DFT results

formula & space group & system & functional & energy relative to the unstrained cell [meV/atom] & mean in-plane stress, positive in tension [GPa] \\
\hline
InGaNSb & R3m & ε$_{biax}$ = +2.4% in the (0001) plane, all other strains zero & MACE-MPA-0 (machine-learned potential) & 9.187 & 2.649 \\
MnFeCo$_3$Ni$_3$ & P$\bar{4}$m2 & ε$_{biax}$ = +3.6% in the (001) plane, all other strains zero & PET-OMat-S (machine-learned potential) & 29.66 & 11.14 \\